Computed values

Compound; Space group; Case; Functional; Result
Bi6MoO12; R-3; -; HSE06; "HSE06 maximum zone-center phonon frequency without the non-analytical term correction 808 cm-1; Raman scattering efficiency of the strongest peak above 50 cm⁻¹ (HSE06) 1279.0 10⁻⁹ per cm and steradian; HSE06 Raman efficiency summed over all non-longitudinal modes above 50 cm⁻¹ 5726.8 10⁻⁹ per cm and steradian; area of the most intense Raman band as a percentage of the total spectral area (HSE06) 22 %; position of the strongest Raman peak (HSE06) 148 cm-1"
Li₂NiSnO₄; P4₁22; -; r²SCAN+U; "density ρ 5.42 g cm⁻³; decomposition energy ΔEd (compound minus competing phases) 6 meV/atom"
NaPb2LaSnSe5; R3m; -; r2SCAN; magnetic moment 0.00 μB/atom
hexagonal tungsten silicide; P6₂22; -; Boltzmann transport with scattering in proportion to the density of states (r²SCAN's bands fitted to HSE06's, with spin-orbit coupling); "thermoelectric power of the undoped compound at 600 K, with relaxation time inversely proportional to the density of states 14 μV/K; Seebeck coefficient at 600 K and an electron concentration of 10²⁰ cm⁻³ with a scattering rate proportional to the density of states -130 μV/K; Seebeck coefficient α at 600 K for 10²⁰ cm⁻³ hole doping with relaxation time τ ∝ 1/DOS 148 μV/K"
Mg₃Hf₅N₈; R3̄m; -; r2SCAN; reflectance contrast between polarisations at 555 nm 0 points
Pb7Bi4Te11Se2; C2/m; -; r²SCAN+rVV10; formation enthalpy -0.40 eV atom⁻¹
ZnGaNOF₆; Pnma; element: N; BSE on r²SCAN; "BSE core-exciton binding energy of the first N K-edge peak 8.2 eV; linear dichroism at the N 1s absorption edge 25.05 Mb"
LiRhGeO4; Imma; -; r2SCAN; "modulus of rigidity 82 GPa; Young's modulus (Y) 208 GPa"
mercuric telluride; P4₂/mnm; start: r²SCAN; G0W0's levels and their symmetry (from r²SCAN, with HSE06's spin-orbit coupling); "energy margin of the class assignment at the G0W0 level 0.07 eV; E_inv (G0W0, negative for inverted bands) -0.44 eV"
(100) RbSc₂F₇ surface; Cmmm; -; r2SCAN; valence band maximum below the vacuum level 9.34 eV
Zn2Sn3Te5; R3m; temperature: 600, bands: hse06, carriers: electrons, doping: 19; perturbation theory (r²SCAN); high-frequency dielectric constant used as input to AMSET 17.7
In₁₄O₁₅; Cm; -; r²SCANh; "density ρ 5.94 g cm⁻³; decomposition energy ΔEd (compound minus competing phases) 50 meV/atom"
Sc₆Sn₂O; P3̄m1; -; r²SCAN, with independent particles; "imaginary part of the film's refractive index at 365 nm 2.00; index of refraction of the film at 365 nm 2.51"
CaZr(AsO4)2; I-4m2; -; HSE06; lattice thermal conductivity (LTC) along the highest-LTC direction, HSE06-BTE, 300 K 10.89 W/m·K
Cu3AgP8; P21/c; -; r2SCAN; formation enthalpy -0.13 eV atom⁻¹
Ca2LaY5Te8; P4/mmm; -; r²SCAN+rVV10; "smallest principal plasma frequency 4.18 eV; max. eigenvalue of the ωp tensor 4.68 eV; plasma energy along the a direction 4.68 eV; intraband plasma frequency for b-axis polarisation 4.68 eV; ħω_p,c 4.18 eV; rms Fermi velocity 6.92 10⁵ m/s"